Within PBEsol ΔSCF on r2SCAN+rVV10 geometries, a surface Ni atom (bonded to H and 4 Si, and to Si of the adsorbate; 0.2 Å above the adsorbate-free surface's top heavy atom) beside intact adsorbed SiH2(NEt2)2 on bare NiSi(010), in the setting Pnma, whose b is the shortest axis (coverage 0.44 per nm²) (remark: its lab check passed, but had no case like this; the thin slab distorts; the surface is metastable, as it has a lower form; its calibration, in a metal, may not carry over) is found to have a core-level Ni 2p3/2 binding energy (from the Fermi level, calibrated to one measured line) of 853.66 eV.